Calculated properties

| Formula | Space group | expt. | Theory | Remark | Formation energy [eV per atom] |
|---|---|---|---|---|---|
| tetragonal Pd₄RuTi₃ | P4/mmm | - | r²SCAN | - | -0.68 |
| tetragonal Pd₈Te | I4/mmm | - | PET-MAD-S 1.6 (machine-learned potential) | - | -0.12 |
| rhombohedral ordered Mg₀.₈Zn₀.₂Se | R3m | - | LDA | doubtful: it includes the strain energy of another functional's geometry | -1.12 |
| orthorhombic Al₃NiAuPtZr₂Hf | Imm2 | - | HSE | - | -0.86 |
| triclinic Cu₄Ge₂Se₅S | P1 | - | r2SCAN+D3(BJ)-ATM | - | -0.30 |
| Cd2SnSeS3 | P1 | - | HSE | - | -0.58 |
| trigonal Ag₃RbSe₂ | P3̄m1 | - | AM05 | - | -0.40 |
| Mg4PdAu2 | R-3m | - | r2SCAN+SOC | - | -0.63 |
| rhombohedral SnAgCl₃ | R3̄ | - | r2SCAN+rVV10 | doubtful: it includes the strain energy of another functional's geometry | -0.92 |
| orthorhombic Be₂AsN₃ | Cmc2₁ | - | GGA-PBEsol | - | -0.65 |
| hexagonal NbLaSi₃ | P6₃/mmc | - | HSE | doubtful: it includes the strain energy of another functional's geometry | -0.71 |
| cubic PdMoTiZr | F4̄3m | - | r2SCAN+SOC | doubtful: it includes the strain energy of another functional's geometry | -0.35 |
| monoclinic In₃Al₂Cu₃Ni₂ | Cm | - | HSE | doubtful: it includes the strain energy of another functional's geometry | -0.22 |
| VRu4Ge3 | I4/mmm | - | GGA-PBEsol | - | -0.31 |
| beta-plumbic oxide | P4₂/mnm | formation enthalpy -277.4 kJ/mol (tetragonal, 298 K) | HSE | doubtful: it includes the strain energy of another functional's geometry | -0.80 |
| cubic ordered Ta₀.₂₅Nb₀.₇₅B | Pm3̄m | - | PET-OMat-S (machine-learned potential) | - | -0.62 |
| Ca4Cu6AlInSn8 | I-42m | - | vdW-DF-cx | doubtful: it includes the strain energy of another functional's geometry | -0.34 |
| CaMgZn2Se4 | Amm2 | - | PET-OMAD-S (machine-learned potential) | - | -0.99 |
| monoclinic Cd₃MgSeSTe₂ | Cm | - | LDA | doubtful: it includes the strain energy of another functional's geometry | -0.62 |
| Y4P4Te3Se | Cm | - | r²SCAN | - | -1.35 |
| Cs2Sn2O3 | R-3m | - | HSE | - | -1.39 |
| WGeAs | C2/m | - | BEEF-vdW | doubtful: it includes the strain energy of another functional's geometry | 0.05 |
| tetragonal Ga₃AlCu₈Nb₄ | I4/mmm | - | PET-OMAD-S (machine-learned potential) | - | -0.07 |
| orthorhombic CuTiHf₅Te₂ | Amm2 | - | HSE | - | -0.40 |
| rhombohedral ZrTi₂CrN₄ | R3m | - | r²SCAN | - | -1.61 |
| Rh2Co3 | R-3m | - | r²SCAN | - | 0.03 |
| cubic Zn₂IrTi | F4̄3m | - | GGA-PBEsol | - | -0.41 |
| hexagonal BeLiAs | P6₃mc | - | HSE | - | -0.56 |
| tetragonal ordered MgS₀.₂Se₀.₈ | I4̄ | - | PBEsol+D3(BJ) | doubtful: it includes the strain energy of another functional's geometry | -1.23 |
| orthorhombic InTlKF₇ | Amm2 | - | LDA | doubtful: it includes the strain energy of another functional's geometry | -2.50 |
| tetragonal Ni₄Pt₄Mg | I4/mmm | - | HSE | doubtful | -0.39 |
| trigonal Ni₂H | P3̄m1 | NiH0.5 (alloy): formation enthalpy -2.2 kJ/mol (298 K, calorimetry) | PET-OMat-S (machine-learned potential) | - | -0.01 |